First-principles data

At the DFT (PBEsol) level, an Er atom occupying a C lattice site in 4H-silicon carbide (4H polytype, quasi-cubic (k) C site, charge +3, Er relaxed off the site, like an interstitial beside a vacancy) (remark: from a small supercell, whose images affect the defect strongly; sensitive to a small gap between the defect's levels) shows a longitudinal spring constant between erbium and its nearest silicon atom among the neighbors of its relaxed and initial positions of 14.6 eV/Å², a spring constant for stretching between erbium and the 2nd closest silicon atom adjacent to it or to its initial position of 16.8 eV/Å², a spring constant for stretching between erbium and each of the 2 closest carbon atoms adjacent to it or to its initial position of 5.4 eV/Å² and a stretching constant k(Er–Si) for the 3rd–4th nearest Si among atoms neighboring Er or its starting site of 5.2 eV/Å².